Simulation summary

V_{B} in cubic yttrium borohydride in No. 226 was studied in r2SCAN with HSE06 band edges, where its unpaired-spin count for q = +1 equals 0.00, its unpaired-spin count for q = 0 equals 1 and its unpaired-spin count for q = -1 equals 0.00. A neutral Ni vacancy in L10 FeNi in P4/mmm (Ni-rich) was studied in r2SCAN, where its E_f (unrelaxed) equals 2.14 eV and its net moment change equals -0.1 μ_B. monoclinic C14H14Cl2N4Pb in No. 13 was studied in HSE06, where its calculated Eg (1L) equals 1.92 eV. Within r2SCAN with HSE06 band edges, Mg on La's site in LaAgOTe in P4/nmm is found to have an acceptor ionization energy (0/1−) of 0.03 eV and a (0/1−) acceptor level below the conduction band of 2.37 eV. V_{Mg} in monoclinic SrLaMgTaO6 in No. 7 (at the defect's most favorable μ limit) was studied in r2SCAN with HSE06 band edges, where its formation energy at the VBM for charge state -2 equals 7.00 eV. V_{S} in orthorhombic AgGaSeS in No. 24 was studied in r2SCAN with HSE06 band edges, where its emission FWHM at 300 K for hole capture in charge state -1 equals 0.25 eV. Within HSE06, C_{Y} in bixbyite yttria (crystallographic site 24d, x/a = 0.28, y/b = 0, z/c = 0.25) is found to have a zero-phonon line (ZPL) for hole capture at q = -2 of 5.18 eV, an E_rel (h⁺ capture at q = -2) of 1.46 eV, a mean phonon energy of the q → q + 1 hole-capture transition with q = -2 of 97 meV, a Huang–Rhys factor (lower bound) for hole capture in the -2 charge state of 15.1, a classical hole capture barrier from the configuration coordinate diagram (initial charge -2) of 2.37 eV and a PL peak position for radiative hole capture by the -2 charge state of 3.72 eV. Within r2SCAN, neutral V_{F} in triclinic BaAgF6 in No. 2 (Wyckoff 2i, x = 0.23, y = 0.33, z = 0.94, fluorine-rich growth) is found to have an energy of formation of 0.96 eV.